DFT results

| formula | space group | case | method | remark | result |
|---|---|---|---|---|---|
| Al4Sb3As | P-43m | point defect O_i, ordered alloy, under the most favorable growth conditions for the defect, Δμ_O = -5.29 eV relative to the elemental phase | r2SCAN+rVV10 with HSE06 band edges | a lower state may be missing; not checked against measurements | formation energy in the +1 charge state with the Fermi level at the valence band maximum 3.10 eV; formation energy in the 0 charge state with the Fermi level at the valence band maximum 3.28 eV; formation energy in the -2 charge state with the Fermi level at the valence band maximum 4.45 eV; E_form (E_F at midgap) 3.03 eV |
| formation of IrH(SiH2Cl)Cl(CO)3 from IrH(CO)3 and SiH2Cl2 by gas-phase oxidative addition | - | - | PBE0-D3(BJ)//ωB97X-D3(BJ) | the same calculation in ωB97M-V missed its lab check on transition metals' reaction enthalpies | Δ_rH(298 K) -40.4 kJ/mol |
| MgZn3Se4 | P-43m | Si on Mg's site, an ordered alloy | HSE06 | - | shortest Si–Se separation, defect charge +2 2.31 Å; Si displacement from the ideal lattice site, charge state +2 0.01 Å; shortest Si–Se separation, defect charge 0 2.44 Å; Si displacement from the ideal lattice site, charge state 0 1.54 Å |
| monoclinic zirconium(IV) oxide | - | V_Zr-Si_Zr associate, charge -4, C1 symmetry, local vibrational mode: the 3rd highest of 3, mainly a stretch of O-Si | r2SCAN | - | modal KE fraction (O neighbour, 1.65 Å from defect Si) 0.63; fraction of the mode's kinetic energy localized on the defect's Si atom 0.22; modal KE fraction (O neighbour, 1.70 Å from defect Si) 0.04; modal KE fraction (O neighbour, 1.58 Å from defect Si) 0.02 |
| ScAl | Pm-3m | free-standing 1.36 nm diameter [110] nanowire, longitudinal transport at 300 K, one 36-atom Al18Sc18 unit per period | r2SCAN | not checked against measurements; magnetic here, unlike the bulk, perhaps spuriously; functionals differ widely on its moments | ballistic Landauer conductance at μ − E_F = -0.2 eV 3.74 G₀; ballistic Landauer conductance at μ − E_F = -0.1 eV 3.86 G₀; ballistic Landauer conductance at μ − E_F = +0.1 eV 2.68 G₀; ballistic Landauer conductance at μ − E_F = +0.2 eV 2.85 G₀ |
| Al8SbAs7 | F-43m | point defect Cl_i, chemically ordered alloy | DD-RSH-CAM | a lower state may be missing; this method missed its lab check | upper limit of the stable charge-state range 1 e; minimum stable charge state -1 e |
| carbon | Fd-3m | point defect Li_C, charge 0, spin 3/2, about C3v symmetry, nucleus: C with 4 C at 1.49 to 1.55 Å, 4.16 Å from the atom with the most spin, mean of 3 alike | PBEsol on HSE06 geometries | - | isotropic ¹³C hyperfine coupling constant -3.23 MHz; anisotropic ¹³C HFC A_aniso (A∥ = A_iso + 2A_aniso) 0.90 MHz; site spin magnetisation (Voronoi-cell integration) 0.013 electrons |
| Bi_5 cluster on W(110) with a 1/2 ML (2×1) O overlayer in threefold hollows | - | lowest total energy among the structures sampled, no cluster-surface reaction | PBEsol | the same calculation in r2SCAN+rVV10 missed its lab check; the flat form isn't level | energy per atom to break the cluster up completely into isolated adatoms on the surface -0.22 eV; E_b = (E_slab + n E_atom − E_cluster/slab)/n 3.12 eV; energy required to break up into separate 3- and 2-atom clusters on the surface -0.99 eV |
| amorphous In-Ga-Zn oxide (In:Ga:Zn = 1:3:2) | - | Zn atom (bonded to 3 O; to 4 O without the defect; 1.89 Å from the defect) at an O vacancy (charge 0; the missing O was bonded to 2 Ga and 1 Zn; nearest metals Ga at 1.5 Å, Ga at 1.6 Å, Zn at 1.9 Å, Ga at 3.5 Å and Zn at 3.5 Å) | r2SCAN | such values missed their lab check; a learned potential made the glass | ⁶⁷Zn NMR quadrupolar coupling parameter C_Q 27.3 MHz; electric-field-gradient (EFG) asymmetry η 0.67 |
| an intermediate of the gas-phase ligand exchange MoH(O)2Cl + BH3 → MoH2(O)2 + BH2Cl | - | singlet, with both the old and the new bonds | ωB97X-D3(BJ) | - | ΔS(298 K, 1 bar) relative to separated reactants -145.3 J/(mol K); Mo–B bond length (additional bond between the reactants) 2.62 Å; Mayer bond order of the additional Mo–B bond between the two reactants 0.23; net charge of the first reactant fragment from Hirshfeld population analysis 0.15 e |
| the aqueous cleavage of the Mo-O bond of MoO2(OH)-OMoO2OH (a cluster model of MoO3) by H2SO4 | - | 3 further explicit waters, etchant at 1 mol/L, its parts already together, a path on which the metal first binds the new group | ωB97M-V/SMD//B3LYP-D4 | this method missed its lab check; the metal has fewer neighbors than in many solids, so may react far more easily than its film; the metal may hold too few waters; ωB97M-V's barriers on metals are below measured ones; forms with a further bridge, which can be much lower, were left out | ΔG‡(25 °C, largest rise from reactants or any earlier minimum) 39.6 kJ/mol; log10(k_Eyring/s⁻¹) per bond at 25 °C with 1 mol/L pre-associated etchant 5.8 |
| pre-reactive complex for the protonolysis reaction TaF4I + HI → TaF3I2 + HF in the gas phase | - | singlet state | PBE0-D3(BJ)//ωB97X-D3(BJ) | not checked against measurements | enthalpy relative to the separated reactants at 298 K -19.5 kJ/mol |
| C interstitial near the nitrided SiO2–4H-SiC(11-20) interface | - | 0.9 Å into the 4H-SiC from interface 2, bonded to 1 C + 2 Si at charge +2, bonded to 4 Si at charge -2, Fermi level at the VBM of 4H-SiC, against graphite | HISS | one site in one model; the defect moves or rebonds away from this site; not checked against measurements | defect formation energy in charge state +1 3.51 eV; defect formation energy in charge state 0 4.89 eV |
| 2H-MoSe2 | P63/mmc | Be on Mo's site | r2SCAN+rVV10 with HSE06 band edges | - | ZPL energy for hole capture by the -2 charge state 1.02 eV; reorganization energy for hole capture by the q = -2 defect 0.06 eV; full width at half maximum of the emission band at 300 K for hole capture at charge -2 0.13 eV |
| α-aluminum(III) oxide | - | Y_Al-La_Al associate, q = -1, S = 1/2, approximately C1 symmetry | DD-PBE0 on HSE06 geometries | - | total spin-up minus spin-down population of the Al atoms 0.08 electrons; total spin-up minus spin-down population of the La atoms 0.23 electrons; total spin-up minus spin-down population of the O atoms 0.38 electrons; total spin-up minus spin-down population of the Y atoms 0.30 electrons |
| the reaction CH3OH* → CH2OH* + H* on Mo/Si-terminated tetragonal MoSi2(110) | - | - | rev-vdW-DF2 | this method missed its lab check; the barrier may be too low, as DFT didn't follow the whole path | E_TS − E_IS, with the adsorbed reactant as initial state 1.29 eV; E_a,app (from the gas-phase reactant) 0.41 eV |
| adsorbed B atom on RhAl(110) with mixed Al–Rh termination | - | most favorable site, 1.3 B atoms nm⁻² | r2SCAN+rVV10 on rescaled rev-vdW-DF2 geometries | the same calculation in rev-vdW-DF2 missed its lab check on pure metals | B adsorbate formation energy relative to BH3(g) less 3/2 H2(g) (negative means exothermic) -0.41 eV |
| a-In–Ga–Zn–O with cation ratio In:Ga:Zn = 3:1:2 | - | O atom (bonded to 1 In, 1 Ga and 1 Zn; to 2 In, 1 Ga and 1 Zn without the defect; 2.88 Å from the defect) at an O vacancy (charge 0; the missing O was bonded to 2 In, 1 Ga and 1 Zn; nearest metals In at 1.7 Å, Ga at 1.8 Å, In at 2.7 Å, Zn at 2.7 Å and Ga at 3.6 Å) | HSE06 on r2SCAN geometries | such values missed their lab check; a learned potential made the glass | NQCC C_Q for ¹⁷O 3.15 MHz |
| interstitial B at the coincidence interface of Al3Sc(111) with N-terminated TiN(111) | - | one solute atom per 0.87 nm², matched at 1:4 surface cells, rotated by 0°, TiN strained by -3.4% and -3.4% | r2SCAN | this method missed its lab check; an idealized interface, with no sites tried inside the TiN; the conductor would break within itself first | Rice-Wang ΔW_sep per solute, solute retained on the cleaved Al3Sc surface (< 0 embrittling) -1.02 eV; change in work of separation per unit area, solute on the Al3Sc fracture surface -0.19 J m⁻² |
| o-HfO2 (Pca2₁, polar) with 3.12% of O sites vacant and uncompensated | - | (111) film, biaxial strain of 0%, Hf32O62 cell, uniform switching in which the structure passes through the tetragonal phase | r2SCAN+rVV10 | this method missed its lab check; real films switch at far lower fields | intrinsic E_c from the steepest slope of the path (forward) 19.4 MV/cm; intrinsic coercive field from the maximum slope of the switching path, backward 20.0 MV/cm |
| a-In-Ga-O (cation ratio In:Ga = 2:1) | - | In atom (bonded to 6 O; 3.53 Å from the defect) at an O vacancy with one H 2.6 Å away (charge -1; as H on metal; the missing O was bonded to 2 In and 1 Ga; the metals nearest to the vacant site are In at 1.4 Å, In at 1.9 Å, Ga at 2.2 Å, In at 3.4 Å and In at 3.4 Å) | LAK on r2SCAN geometries | such values missed their lab check, which had only other elements; a learned potential made the glass; metals trap two of the electrons, and in HSE06 such forms are almost never as stable as charge +1 | quadrupole coupling constant C_Q of ¹¹⁵In -88 MHz |
| amorphous hydrogenated silicon carbonitride (a-SiCN:H) containing 21 at.% hydrogen (Si46N32C26H28 model) | - | reaction Si-C + H2 → Si-H + H-C of one molecule with one Si-C bond, via the lowest-energy TS located among the bonds studied | r2SCAN+rVV10 | barely checked against measurements; the glass is a bond-switching model; this glass's gap and easiest reactions may be those of defects; probably about 0.2 eV too low, to judge by coupled cluster on molecules | reaction barrier measured from the molecule's most stable state beside the bond 1.32 eV |
| (111) face of bare rhodium | - | ordered monolayer of the carboxylic acid C13H10O2 (R-COOH → RCOO* + ½ H2, R = biphenyl-4-yl), molecular coverage 4.02 nm⁻², 2 per periodic cell | rev-vdW-DF2 | this kind of calculation missed its lab check; such changes were mostly too negative | ΔΦ -1.75 eV |
| α-cristobalite SiO2(101) with 4.9 single silanols per nm² | - | band of the Si-O stretch of OH bonded to Si (mixed with the motion of the slab's own bonds; one mode per cell) at the reacting site before the step O-HfCl3* + H2S → O-HfCl2(SH)* + HCl (earlier: HfCl4 binds at O-H and loses Cl as HCl), 1.6 nm² cell | r2SCAN+rVV10 | such values missed their lab check in r2SCAN+rVV10 | vibrational frequency in the harmonic approximation 967 cm^-1; harmonic wavenumber after deuteration (H → D) 944 cm^-1 |